compound; symmetry; observed; method; εs
BN; F-43m; static permittivity 7.1 (cubic, 300 K, IR reflectivity); PBE0; 6.7